Computed values

[HSE06+rVV10 on r²SCAN+rVV10 geometries] one Cr atom on free-standing pristine monolayer h-BN, at 2% biaxial tension, where it lands, in a periodic sheet of 72 atoms: highest filled level relative to the vacuum (on the atom's side) = -4.04 eV, lowest empty level relative to the vacuum (on the atom's side) = -1.68 eV
[HSE06+rVV10 on r²SCAN+rVV10 geometries] one V atom on free-standing monolayer 1H-MoTe2 with two Te vacancies, one in each face and as close as they can be, where it lands, in a periodic sheet of 61 atoms: highest filled level relative to the vacuum (on the atom's side) = -5.02 eV, lowest empty level relative to the vacuum (on the atom's side) = -3.98 eV
[HSE06+rVV10 on r²SCAN+rVV10 geometries] one Pb atom on free-standing monolayer InSe with one Se vacancy in the upper face, where it lands from above, in a periodic sheet of 63 atoms: highest filled level relative to the vacuum (on the atom's side) = -5.70 eV, lowest empty level relative to the vacuum (on the atom's side) = -4.63 eV
[HSE06+rVV10 on r²SCAN+rVV10 geometries] Ca single atom on free-standing 1H-phase MoS2 monolayer with one Nb dopant occupying one Mo site, adsorbed state, 81-atom supercell of the sheet (remark: the spin state depends on the k-mesh): highest filled level relative to the vacuum (on the atom's side) = -3.35 eV, lowest empty level relative to the vacuum (on the atom's side) = -3.07 eV
[r²SCAN+rVV10] Ta single atom on free-standing 1L 1H-MoS2 with an opposite-face S divacancy at minimum separation, at 6% biaxial tensile strain, adsorbed state, 79-atom supercell of the sheet: highest filled level relative to the vacuum (on the atom's side) = -5.59 eV, lowest empty level relative to the vacuum (on the atom's side) = -5.09 eV
[r²SCAN+rVV10] one Pt atom on free-standing pristine monolayer WSe2 in the 1H phase, under 2% biaxial tension, adsorbed state, 81-atom supercell of the sheet: highest filled level relative to the vacuum (on the atom's side) = -5.31 eV, lowest empty level relative to the vacuum (on the atom's side) = -3.91 eV
[HSE06+rVV10 on r²SCAN+rVV10 geometries] one Cs adatom on defective free-standing monolayer 1T-PtSe2 (one Pt vacancy), adsorbed from above, 47-atom sheet supercell: highest filled level relative to the vacuum (on the atom's side) = -4.10 eV, lowest empty level relative to the vacuum (on the atom's side) = -3.50 eV
[r²SCAN+rVV10] one V atom on free-standing monolayer h-BN with a 21.8° tilt boundary of pentagons and heptagons, with N-N bonds, where it lands from above, in a periodic sheet of 96 atoms (remark: the cell has a second, opposite boundary): highest filled level relative to the vacuum (on the atom's side) = -3.17 eV, lowest empty level relative to the vacuum (on the atom's side) = -2.13 eV
[r²SCAN+rVV10] one Cd atom on free-standing monolayer 1H-WS2 with two neighbouring S vacancies in the upper face, where it lands from above, in a periodic sheet of 79 atoms: highest filled level relative to the vacuum (on the atom's side) = -5.08 eV, lowest empty level relative to the vacuum (on the atom's side) = -4.63 eV